DFT results

1. CaTi6O13 (space group P-1): DFT-r2SCAN net magnetization 0.00 μB per atom
2. Rb2Be2Si2O7 (space group Pnn2): DFT-r2SCAN net magnetization 0.00 μB per atom
3. CaF2 (space group Pnma, No. 62): DFT-PBE net magnetization 0.00 μB per atom
4. MoBa3O6 (space group Fm-3m, No. 225): DFT-PBE net magnetization 0.00 μB per atom
5. Cu4TlSe3 (space group P4/mmm, No. 123): DFT-r2SCAN net magnetization 0.00 μB per atom
6. AlNi4Sc (space group F-43m, No. 216): DFT-r2SCAN net magnetization 0.00 μB per atom
7. Lu2CeSi2C (space group P4/mmm, No. 123): DFT-r2SCAN net magnetization 0.00 μB per atom
8. TlNaS2 (space group I-42d, No. 122): DFT-r2SCAN net magnetization 0.00 μB per atom
9. BaIr2SnGe (space group P4/nmm): DFT-r2SCAN net magnetization 0.00 μB per atom
10. orthorhombic LaTiO3 (space group Pnma): DFT-PBE net magnetization 0.00 μB per atom; vs experimental value: LaTiO3 (phase not stated): saturation moment per atom = 0.0014 μB (4.2 K, weak ferromagnet)
11. Lu2YbO4 (space group Cmcm, No. 63): DFT-r2SCAN net magnetization 0.00 μB per atom
12. InZn2CsF6 (space group Fm-3m, No. 225): DFT-r2SCAN net magnetization 0.00 μB per atom
13. InPt2Gd2 (space group P4/mbm, No. 127): DFT-r2SCAN net magnetization 0.00 μB per atom
14. BiTlO2 (space group P2_1/m, No. 11): DFT-PBEsol net magnetization 0.00 μB per atom
15. NaCeC2O6 (space group Pmc2_1, No. 26): DFT-r2SCAN (remark: the magnetic order is undecided) net magnetization 0.10 μB per atom
16. AgYS2 (space group R3m, No. 160): DFT-r2SCAN net magnetization 0.00 μB per atom
17. RbSn (space group P42/nnm): DFT-r2SCAN net magnetization 0.00 μB per atom
18. BaMg3Te4 (space group Ama2): r2SCAN+rVV10 net magnetization 0.00 μB per atom
19. VN4Br2 (space group I4/mmm, No. 139): r2SCAN+rVV10 net magnetization 0.00 μB per atom
20. ZrMgF6 (space group Fm-3m, No. 225): r2SCAN+rVV10 net magnetization 0.00 μB per atom
21. CdBrCl (space group R3m): DFT-PBE net magnetization 0.00 μB per atom
22. AlNiBO4 (space group Imma, No. 74): r2SCAN+U net magnetization 0.00 μB per atom
23. TcMoCl7 (space group C2/m, No. 12): r2SCAN+rVV10 net magnetization 0.00 μB per atom
24. CrSr3O5 (space group Pmmn, No. 59): r2SCAN+U (remark: the magnetic order is undecided) net magnetization 0.00 μB per atom
25. Ge2SiO6 (space group C2, No. 5): DFT-PBE net magnetization 0.00 μB per atom
26. FeMnBa2O5 (space group Aem2, No. 39): DFT-r2SCAN net magnetization 0.00 μB per atom
27. HoOsBeB (space group P212121): DFT-PBE (remark: 4f moments left out) net magnetization 0.00 μB per atom
28. Ta3Cl7 (space group Cmce, No. 64): DFT-r2SCAN net magnetization 0.00 μB per atom
29. OsCdP8 (space group P-1): DFT-PBE net magnetization 0.00 μB per atom
30. ZrSr2GeO6 (space group P4/mbm, No. 127): DFT-r2SCAN net magnetization 0.00 μB per atom
31. In4CuEu (space group Cmcm, No. 63): DFT-r2SCAN net magnetization 0.00 μB per atom
32. GeH4 (space group I-43m, No. 217): r2SCAN+D4 net magnetization 0.00 μB per atom